First-principles data

Formula	Space group	System	Method	Remark	Result
CuPt-ordered GaP0.5As0.5	-	neutral phosphorus-on-gallium antisite (next to 1 Ga and 3 P), supercell size: 28 atoms, reference: pure elements	revPBE	doubtful: it includes the strain energy of another functional's geometry	formation enthalpy 1.97 eV
L10 PdNi	P4/mmm	(110) surface, 9.4 Å film	RPBE	-	magnetic moment 0.59 μB/atom
AlB2-type YB2	P6/mmm	-	optB88-vdW	-	near-Fermi-level density of states (DOS, window half-width ≈ 0.2 eV) 0.317 states/eV per atom; Fermi velocity averaged over the Fermi surface 6.065 10⁵ m/s
rhombohedral PbSiCS	R3m, rhombohedral	sheet, 1 monolayer	revPBE+D3(BJ)+SOC	-	cleavage energy 0.35 J m-2
Hf2ZrTiSe8	P-3m1	-	DFT-LDA	-	ΔEf -1.28 eV atom⁻¹
rhombohedral ordered GaTe0.5Se0.5	R3m, rhombohedral	sheet, 3L	r2SCAN+D3(BJ)	doubtful	IP 5.71 eV
rhombohedral MoNaSO	R3m, rhombohedral	(11-20) surface plane, 7.6 Å thick	DFT (PBE)	-	near-Fermi-level density of states (DOS, window half-width ≈ 0.2 eV) 0.359 states/eV per atom
cubic CdAgSb	F-43m, cubic	-	DFT-LDA	doubtful	near-Fermi-level density of states (DOS, window half-width ≈ 0.4 eV) 0.355 states/eV per atom